Simulation summary

AuCu2Sn3 in P-1, V_Cu[0] defect (site 1 of 3), 24-atom supercell, elemental reference states by MACE-MPA-0 (machine-learned potential) → defect formation energy 0.2 eV
ordered Ge0.25Si0.75 in R3m by PBE0@PBE → calculated band gap 1.7 eV
Te2S in C2 by PBE+D3(BJ) → energy of formation 0.0 eV per atom
HfTi2N3 in P-3m1, neutral N vacancy (next to 3 Hf and 3 Ti), 24-atom cell, from the pure elements by PBE (remark: doubtful: it includes the strain energy of another functional's geometry) → defect formation energy 2.9 eV
NiSi, film, in (001) orientation,, about 8 Å thick, with aluminum in place of the outermost silicon by rev-vdW-DF2 → work function 4.2 eV
HfZr2N3 in P-3m1, (10-10)-oriented surface, film 8.3 angstroms in thickness by LDA → density of states within about 0.2 eV of the Fermi level 0.484 states/eV per atom
ordered W0.75Mo0.25Se2 in Pmm2, V_W[0] defect (site 2 of 3), 24-site supercell by PBE+D3(BJ) (remark: doubtful: the moment doesn't fit the electron count, so bands are partly filled on this k-mesh) → net spin moment of the cell 0.751 μB, largest spin moment on one atom 0.107 μB
Au, (111) film, about 12 Å thick by r²SCAN → density of states within about 0.2 eV of the Fermi level 0.279 states/eV per atom
Mg4TeSe3 in R3m, (11-20) surface, 6.5 Å film by PBE → surface energy 0.4 J/m²
Si2CGe in R3m, Mg substituting for Si (next to 1 Ge and 3 Si), 1 in 14 by r²SCAN → lattice constant a 3.442 Å, lattice constant c 18.30 Å, mean distance from the doped site to its 4 nearest neighbours 2.573 Å, change in volume per atom -3.088 %
HfO2 in Pca2_1, (100)-oriented surface, film 10.6 angstroms in thickness by PBE → ionization potential 7.0 eV
BaCdOSe in Pm by PBE → volume 25 Å³ per atom
NbS in P-6m2 by WC → calculated band gap 0.0 eV
Ga5BP6 in P3m1, Si_P defect (site 3 of 6), 1 out of 18 by LDA (remark: doubtful: it includes the strain energy of another functional's geometry) → substitution energy 1.6 eV
GaAlBAs3 in P3m1 by r²SCAN → calculated widest gap near the Fermi level 0.532 eV, calculated gap between filled and empty levels 0.532 eV
In9AlGa2Se12 in P31m by vdW-DF2 (remark: doubtful: it includes the strain energy of another functional's geometry) → energy of mixing from In3GaSe4 and In3AlSe4 in the P3m1 structure -2.650 meV/atom
AlAs, (110)-oriented surface, film 6.0 angstroms in thickness by PBE+D3(BJ) → ionization potential 5.4 eV [experiment: AlAs (F-43m): ionisation energy = 6 eV]
fcc Mg, V_Mg[0] defect, 36-atom supercell, elemental reference states by EAM (force field) → defect formation energy 0.9 eV [experiment: Mg (hcp, P63/mmc): vacancy formation energy = 0.89 eV (one of two values listed)]
1T-PtSe2 by r²SCAN → density of states within about 0.2 eV of the Fermi level 0.160 states/eV per atom, mean Fermi velocity 3.407 10⁵ m/s
InSe in R3m, sheet, 3 layers by PBE+D3(BJ) → mean electron mass 0.14 electron masses
KCuS2 in Cmcm, (100) surface, 10.8 Å film by PBEsol → ionization potential 4.6 eV
Sn2Si2S2TeSe5, sheet by PBEsol → calculated band gap 0.0 eV
ordered GeSe0.75S0.25, 2D sheet by r²SCAN (remark: doubtful: it includes the strain energy of another functional's geometry) → energy of mixing from GeSe and GeS as such sheets 2.281 meV/atom
LiO in P-62m, Cl_O defect (site 2 of 2), 1 out of 18 by MS2 → net spin moment of the cell 1 μB, largest spin moment on one atom 0.081 μB